Simulation summary

| Formula | Space group | System | Functional | Remark | Result |
|---|---|---|---|---|---|
| Mg3Hf2TaN6 (100) | C2/m, No. 12 | 13.3 Å thick film | HSE | doubtful: it includes the strain energy of another functional's geometry | surface energy per unit area 1.27 J/m² |
| TiMoC | I41md | W substituting for Mo, 1 in 10 | optB86b-vdW | - | density of states N(E) averaged over approximately EF ± 0.4 eV 0.662 states/eV per atom |
| TaSe2H | R3m, No. 160 | neutral V_H, 28-atom supercell, elemental reference states | rev-vdW-DF2 | - | formation energy 0.52 eV |
| Pd6CuZn2 | Fmmm, No. 69 | - | HSEsol | - | density of states N(E) averaged over approximately EF ± 0.2 eV 0.264 states/eV per atom |
| TaSi2 (tantalum disilicide) | P3_212, No. 153 | Cu_Ta, substitution level 1/9 | SevenNet-0 (machine-learned potential) | - | ΔE_sub 2.58 eV |
| La2BiSbO4Te2 | Amm2, No. 38 | - | TM | - | heat of formation -2.06 eV per atom |
| SrBi2HfO6 | R3, No. 146 | - | r²SCAN | - | heat of formation -2.43 eV per atom |
| Pd2AuSn | P4/mmm, No. 123 | neutral V_Sn, 32-atom simulation cell | HSE | - | density of states N(E) averaged over approximately EF ± 0.4 eV 0.325 states/eV per atom |
| HfAg | - | thin film exposing the (001) face, t ≈ 13 Å, outermost Hf atoms replaced with Ti | HSE | - | total magnetic moment per atom 0.44 μ_B/atom |
| Ir7Rh2 (11-20) | P-31m, No. 162 | 9.4 Å thick film | HSE | doubtful: it includes the strain energy of another functional's geometry | surface energy per unit area 3.10 J/m² |
| FeCo2Pt | P4mm | (110) surface, 7.4 Å film | HSEsol | - | calculated Eg 0.00 eV |
| V2Pt3Pd (100) | Cmmm, No. 65 | 7.7 Å thick film | GGA-PBEsol | - | density of states N(E) averaged over approximately EF ± 0.2 eV 1.174 states/eV per atom |